Calculations on Ti$_2$N$_2$BrCl (No. 59) with r2SCAN+D3 yield an E$_f$ of -1.73 eV/atom.
With DFT-r2SCAN, we obtain for CdZnAs$_4$ (No. 22) an E$_f$ of -0.15 eV/atom.
Calculations on Cr(SO$_4$)F (No. 82) with r2SCAN+U yield an E$_f$ of -2.00 eV/atom.
Calculations on Cs$_2$LiVO$_4$ (No. 216) with DFT-r2SCAN yield an E$_f$ of -2.40 eV/atom.
Calculations on ferrous sulfide (No. 119) with r2SCAN+rVV10 yield a ρ of 3.94 g/cm^3, a formation energy ΔE$_{cp}$ relative to the most competing phases of 51 meV atom⁻¹ and a cohesive energy per atom of 4.48 eV/atom. Experiment gives FeS (phase not stated) a density of 4.84 g/cm³ (293 K) and a cohesive energy of 792 kJ/mol (heats of formation).
With DFT-PBE, we obtain for GeSi$_2$O$_6$ (No. 5) a ρ of 3.04 g/cm^3, a formation energy ΔE$_{cp}$ relative to the most competing phases of 20 meV atom⁻¹ and a cohesive energy per atom of 5.88 eV/atom.
Calculations on NaTlBi$_2$ (No. 123) with r2SCAN+rVV10 yield an E$_f$ of -0.19 eV/atom.
Calculations on pyrite-type nickel diphosphide with DFT-PBE yield a ρ of 4.91 g/cm^3, a formation energy ΔE$_{cp}$ relative to the most competing phases of -31 meV atom⁻¹, a cohesive energy per atom of 4.31 eV/atom and a DOS at E$_F$ of 0.11 per eV per atom. In the lab, it shows a density of 4.7 g/cm³ (pyrite).